{"formula": "Mg3ZnCd2S3Se3", "sg": "Cm", "xc": "AM05", "remark": "doubtful: it includes the strain energy of another functional's geometry", "formation energy [eV per atom]": -0.94}
{"formula": "Hg3Mg2S4Se", "sg": "Imm2", "xc": "r²SCAN+D3(BJ)", "remark": "doubtful: it includes the strain energy of another functional's geometry", "formation energy [eV per atom]": -0.70}
{"formula": "tetragonal NiRb₂Cl₅", "sg": "I4mm", "xc": "r²SCAN", "formation energy [eV per atom]": -1.55}
{"formula": "orthorhombic NiSc₃C₄", "sg": "Immm", "xc": "HSE", "remark": "doubtful: it includes the strain energy of another functional's geometry", "formation energy [eV per atom]": -0.53}
{"formula": "LaYCd6", "sg": "P4/mmm", "xc": "r²SCAN", "formation energy [eV per atom]": -0.33}
{"formula": "In2SeS", "sg": "P63mc", "xc": "PET-OMat-S+D3(BJ) (machine-learned potential)", "formation energy [eV per atom]": -0.54}
{"formula": "FeSbSe", "sg": "P21/c", "xc": "r²SCAN", "formation energy [eV per atom]": -0.15}
{"formula": "tetragonal Co₂RhNb₂", "sg": "P4/mbm", "xc": "r²SCAN", "formation energy [eV per atom]": -0.20}
{"formula": "monoclinic Al₃Ga₃SbP₂As₃", "sg": "Cm", "xc": "rSCAN", "remark": "doubtful: it includes the strain energy of another functional's geometry", "formation energy [eV per atom]": -0.51}
{"formula": "Ru2Co5", "sg": "R-3m", "xc": "r²SCAN", "formation energy [eV per atom]": 0.12}
{"formula": "tetragonal Ga₂InCa₅", "sg": "I4/mcm", "xc": "vdW-DF3-opt1", "remark": "doubtful: it includes the strain energy of another functional's geometry", "formation energy [eV per atom]": -0.45}
{"formula": "orthorhombic AgHfSc", "sg": "Pnma", "xc": "OFR2", "remark": "doubtful: it includes the strain energy of another functional's geometry", "formation energy [eV per atom]": -0.09}
{"formula": "orthorhombic NiMg₂S₄", "sg": "Cmmm", "xc": "HSE", "remark": "doubtful: it includes the strain energy of another functional's geometry", "formation energy [eV per atom]": -0.93}
{"formula": "orthorhombic CrLaB₄", "sg": "Cmmm", "xc": "r²SCAN", "formation energy [eV per atom]": -0.45}
{"formula": "monoclinic SnBa₂Te₃", "sg": "C2/c", "xc": "GGA-PBEsol", "formation energy [eV per atom]": -1.24}
{"formula": "monoclinic ordered Na₀.₂₅Li₀.₇₅CN", "sg": "Pm", "xc": "DFT-LDA", "remark": "doubtful: it includes the strain energy of another functional's geometry", "formation energy [eV per atom]": -0.19}
{"formula": "Ti3Mo2Si3C8", "sg": "P3m1", "xc": "DFT-LDA", "remark": "doubtful: it includes the strain energy of another functional's geometry", "formation energy [eV per atom]": 0.10}
{"formula": "tetragonal YbCs₂Cl₄", "sg": "I4/mmm", "xc": "r²SCAN", "formation energy [eV per atom]": -2.47}
{"formula": "Zn2SiO4-V", "sg": "Imma", "xc": "r²SCAN+rVV10", "formation energy [eV per atom]": -2.23, "experimental value": "Zn2SiO4 (R-3): formation enthalpy = -1636.7 kJ/mol (298 K)"}
{"formula": "Au2SnSb", "sg": "R-3m", "xc": "GGA-PBEsol", "formation energy [eV per atom]": -0.10}
{"formula": "monoclinic Zr₄BTe₄", "sg": "C2/m", "xc": "PET-OMAD-S (machine-learned potential)", "formation energy [eV per atom]": -0.94}
{"formula": "monoclinic Y₃Ca₂LiS₆", "sg": "C2/m", "xc": "GGA-PBEsol", "formation energy [eV per atom]": -2.10}
{"formula": "orthorhombic ordered In₀.₈₇₅Al₀.₁₂₅P", "sg": "Fmm2", "xc": "PBEsol+D3(BJ)", "remark": "doubtful: it includes the strain energy of another functional's geometry", "formation energy [eV per atom]": -0.20}
{"formula": "orthorhombic Sn₇Y₃", "sg": "Cmmm", "xc": "HSE", "remark": "doubtful: it includes the strain energy of another functional's geometry", "formation energy [eV per atom]": -0.59}
{"formula": "tetragonal AlV₃", "sg": "P4/mmm", "xc": "HSE", "remark": "doubtful: it includes the strain energy of another functional's geometry", "formation energy [eV per atom]": -0.23}
{"formula": "monoclinic TaHf₃Se₄Te₄", "sg": "Cm", "case": "free-standing 2D crystal, number of layers: 1", "xc": "MS1", "remark": "doubtful: it includes the strain energy of another functional's geometry", "formation energy [eV per atom]": -0.92}
{"formula": "rhombohedral SnAl₂HgO₆", "sg": "R3̄", "xc": "TPSS", "remark": "doubtful: it includes the strain energy of another functional's geometry", "formation energy [eV per atom]": -2.03}
{"formula": "Ti4RuAg", "sg": "P4/mmm", "xc": "PET-OMAD-S (machine-learned potential)", "formation energy [eV per atom]": -0.28}
{"formula": "Ga2Al3P5", "sg": "Cm", "xc": "PET-OMat-S (machine-learned potential)", "formation energy [eV per atom]": -0.55}
{"formula": "BiSbSeTe2", "sg": "Cm", "case": "sheet, 1 layer", "xc": "r²SCAN+rVV10", "remark": "doubtful: it includes the strain energy of another functional's geometry", "formation energy [eV per atom]": -0.18}
{"formula": "tetragonal ordered YIn₀.₇₅Ga₀.₂₅Al₂", "sg": "I4/mmm", "xc": "DFT-LDA", "remark": "doubtful: it includes the strain energy of another functional's geometry", "formation energy [eV per atom]": -0.46}
{"formula": "orthorhombic ordered W₀.₅Mo₀.₅GeSi", "sg": "Amm2", "xc": "GGA-PBEsol", "formation energy [eV per atom]": -0.31}